rev-vdW-DF2//r²SCAN+rVV10 run on otherwise H-terminated Si(110), reaction SiH2CH3* → SiH* + CH4(g) (elimination from an adsorbed fragment; the group's CH3 leaves with one of its own H atoms) at two bonded surface atoms (Si-SiH2CH3 and Si-H), 1.25 nm² cell (remark: not checked against measurements) finished: forward barrier from the beginning of the reaction path = 2.58 eV, reverse reaction barrier relative to the adsorbed product state = 1.01 eV
HSE06-D3(BJ)//r²SCAN+rVV10 with a CCSD(T) cluster correction run on otherwise H-covered Si(001)-2×1, with its top layer of Ge, reaction SiHCl* → Si* + HCl(g) (elimination from an adsorbed fragment; the group's Cl leaves with one of its own H atoms) bridging the two atoms of one dimer (Ge and Ge), 2.36 nm² cell (remark: not checked against measurements) finished: energy barrier = 2.79 eV, reverse reaction barrier relative to the adsorbed product state = 0.68 eV
r²SCAN+rVV10 run on β-ZrF4(100) surface, ligand transfer F* + SiCl(CH3)3 → Cl* + SiF(CH3)3, which hands Cl to a top Zr atom (originally bonded to 6 F), 1.54 nm² cell (remark: this method missed its lab check on barriers; a lower path may exist) finished: activation barrier relative to the adsorbed state = 1.00 eV, ΔE_TS (relative to the separated reactants) = -0.05 eV, activation energy of the reverse reaction, measured from the adsorbed products = 0.97 eV, max_(i<j) (E_j − E_i) along the reaction path, including desorption = 1.00 eV
ωB97M-V//r²SCAN+rVV10 run on bilayer-stepped 4H-SiC(000-1):H surface, reaction SiHCl(g) + H* → SiH2Cl* (insertion in a surface bond) at a surface Si atom at a step's edge, 2.62 nm² cell (remark: not checked against measurements) finished: activation barrier relative to the adsorbed state = 0.59 eV, energy of the transition state above the separated reactants = -0.20 eV, reverse barrier = 1.72 eV
rev-vdW-DF2//r²SCAN+rVV10 run on amorphous TiO2 film surface with an areal OH density of 4.1/nm², reaction O-H* + butanal → O-(butanal·H)*, 1.46 nm² cell (remark: r2SCAN+rVV10 missed its lab check on barriers; one patch of a glass that a learned potential made) finished: activation energy from the adsorbed state = 0.59 eV, saddle-point energy relative to the isolated reactants = -0.45 eV
RPBE//r²SCAN+rVV10 run on otherwise uncovered Si0.75Ge0.25(001)-2×1, commensurate with the silicon lattice at −1.0% strain, reaction H* + H* → H2(g) (recombinative desorption) at neighbouring atoms of two dimers in one row (Ge-H and Ge-H), 2.36 nm² cell (remark: r2SCAN+rVV10 missed its lab check on barriers; one random arrangement of the alloy) finished: energy barrier = 1.24 eV, reverse reaction barrier relative to the adsorbed product state = 0.71 eV
RPBE//r²SCAN+rVV10 run on (101)-oriented α-cristobalite SiO2 with 4.9 single surface silanol groups per square nanometer, etch step (*O)3HfF + H2O(g) → (*O)2HfF(OH)···*OH (H2O adding across the Hf-O back bond; Hf in place of the reacting Si atom), 1.63 nm² cell (remark: r2SCAN+rVV10 missed its lab check on barriers) finished: activation barrier relative to the adsorbed reactants = 0.82 eV, ΔE_TS vs. isolated reactants = 0.30 eV, reverse barrier = 0.11 eV
HSE06-D3(BJ)//r²SCAN+rVV10 run on Cu2O(100) surface bearing 5.6 bridging OH groups per nm², representing the native oxide of copper, reaction Ru(PhEt)(Et-chd) → Ru(PhEt)* + Et-chd (Ru(PhEt)(Et-chd) = (1-ethyl-1,4-cyclohexadiene)(ethylbenzene)ruthenium), 1.43 nm² cell (remark: r2SCAN+rVV10 missed its lab check on barriers; a higher saddle may lie on the way; a lower path may exist; crowded by its periodic images) finished: activation energy from the adsorbed state = 2.52 eV